DFT results

Formula & Symmetry & Case & Method & Remark & ⁶⁷Zn Fermi contact parameter a [MHz] & b(⁶⁷Zn) (hyperfine convention A∥ = a + 2b) [MHz] \\
\hline
HfZrO$_{4}$ (HZO) & Pc & point defect Zn$_\text{Hf}$, polar orthorhombic phase, Hf and Zr in alternate (001) planes, charge -1, spin 1/2, about C1 symmetry, nucleus: Zn with 6 O at 2.09 to 2.26 Å, part of the defect, 2.09 Å from the atom with the most spin & DD-PBE0 on HSE06 geometries & this charge is never the stable one; the isotropic part lacks core polarization & -14.7 & 0.65 \\
β-Ga2O3 & C2/m & Mg on Ga's site next to Zn on Ga's site, charge -1, spin 1/2, on the Ga site with 4 O at a mean 1.84 Å and the Ga site with 6 O at a mean 2.00 Å, about C1 symmetry, nucleus: Zn with 4 O at 1.89 to 1.99 Å, part of the defect, 1.99 Å from the atom with the most spin & DD-PBE0 on HSE06 geometries & the isotropic part lacks core polarization & -12.7 & -1.51 \\
wurtzite aluminum nitride & P6$_{3}$mc & C$_\text{N}$–Zn$_\text{Al}$, charge -1, spin 1/2, about C3v symmetry, nucleus: Zn with 3 N at 2.00 Å and 1 C at 2.12 Å, part of the defect, 2.12 Å from the atom with the most spin & DFT-HSE06 & the isotropic part lacks core polarization & 10.2 & 14.2 \\
zincite (zinc(II) oxide) & - & Cu$_\text{Zn}$–Mg$_\text{Zn}$, charge +1, spin 1, about C1 symmetry, nucleus: Zn with 4 O at 1.95 to 2.04 Å, 3.29 Å from the atom with the most spin & DD-PBE0 on HSE06 geometries & the isotropic part lacks core polarization & -3.76 & -0.45 \\